Calculated properties

Crystal & Space group & Theory & R at λ = 450 nm [%] & R at λ = 550 nm [%] & R at λ = 633 nm [%] & R at λ = 650 nm [%] \\
\hline
hexagonal Sc$_{6}$CuIn$_{2}$ & P$\bar{6}$2m & r2SCAN meta-GGA & 43 & 44 & 52 & 53 \\
SrSbAs & Cm & r²SCAN+rVV10 & 46 & 40 & 39 & 39 \\
tetragonal Hf$_{2}$ZrNi$_{2}$ & P4/mbm & r2SCAN meta-GGA & 50 & 60 & 61 & 61 \\
rock-salt ZnSe & - & r2SCAN meta-GGA & 39 & 35 & 31 & 30 \\
hexagonal Hf$_{5}$Al$_{3}$N & P6$_{3}$/mcm & r2SCAN meta-GGA & 45 & 52 & 57 & 56 \\
orthorhombic CaNiAl$_{4}$ & Cmcm & r2SCAN meta-GGA & 59 & 58 & 61 & 61 \\
tetragonal La$_{2}$Pt$_{4}$Ge$_{3}$Bi & P$\bar{4}$m2 & r2SCAN meta-GGA & 41 & 45 & 51 & 52 \\
Ta3WMo8 & Immm & r2SCAN meta-GGA & 58 & 55 & 58 & 58 \\
hexagonal LaMg$_{4}$Cu & P$\bar{6}$2m & r2SCAN meta-GGA & 57 & 67 & 67 & 68 \\
orthorhombic Fe$_{4}$NiPt & Pmmm & r2SCAN meta-GGA & 57 & 58 & 58 & 58 \\
cubic Sr$_{2}$MgPtO$_{6}$ & Fm$\bar{3}$m & r2SCAN meta-GGA & 6 & 5 & 14 & 15 \\
orthorhombic Sr$_{2}$Rh$_{2}$Cd & Immm & r2SCAN meta-GGA & 46 & 46 & 49 & 50 \\
orthorhombic WCoP & Pnma & r2SCAN meta-GGA & 48 & 54 & 54 & 54 \\
tetragonal Ca$_{2}$Pt$_{3}$AuGe$_{4}$ & P$\bar{4}$m2 & r2SCAN meta-GGA & 48 & 60 & 65 & 66 \\
LaY4Cu5 & P4/mmm & r2SCAN meta-GGA & 41 & 39 & 50 & 53 \\
Ag5Au6Sn & Immm & r2SCAN meta-GGA & 58 & 72 & 81 & 82 \\
Ba2AlSn2 & Ibam & r2SCAN meta-GGA & 40 & 40 & 40 & 40 \\
rhombohedral La$_{4}$YSc$_{3}$Se$_{8}$ & R$\bar{3}$m & r2SCAN meta-GGA & 11 & 27 & 48 & 53 \\
orthorhombic SrLaGa$_{3}$ & Cmcm & r2SCAN meta-GGA & 46 & 48 & 48 & 48 \\
trigonal Y$_{3}$Pd$_{2}$Zn & P$\bar{3}$m1 & r2SCAN meta-GGA & 29 & 44 & 51 & 52 \\
ZrNb2Tc3 & P4/mmm & r2SCAN meta-GGA & 59 & 63 & 63 & 61 \\
Mo5Cr3 & Cmmm & r2SCAN meta-GGA & 59 & 59 & 60 & 61 \\
Ta3VC2As2 & P3m1 & r2SCAN meta-GGA & 45 & 52 & 55 & 55 \\
trigonal La$_{3}$Bi$_{2}$S & P$\bar{3}$m1 & r²SCAN+rVV10 & 35 & 36 & 35 & 35 \\
monoclinic Au$_{3}$Sn$_{2}$Ge$_{2}$ & C2/m & r2SCAN meta-GGA & 72 & 73 & 74 & 75 \\
La3RhAl & C2/m & r2SCAN meta-GGA & 51 & 58 & 58 & 58 \\
tetragonal Mg$_{4}$Pd$_{15}$Te & P4/mmm & r2SCAN meta-GGA & 60 & 61 & 59 & 60 \\
monoclinic Ag$_{7}$Zn$_{3}$ & C2/m & r2SCAN meta-GGA & 66 & 79 & 90 & 91 \\
Zr2RhAl3 & P63/mmc & r2SCAN meta-GGA & 46 & 51 & 52 & 53 \\
tetragonal Sn$_{2}$BiTe & I4$_{1}$/amd & r²SCAN+rVV10 & 82 & 79 & 79 & 78 \\
orthorhombic Cu$_{2}$NiS$_{4}$ & Imma & r2SCAN meta-GGA & 48 & 53 & 53 & 53 \\
HfRuRhGa & F-43m & r2SCAN meta-GGA & 40 & 49 & 51 & 51 \\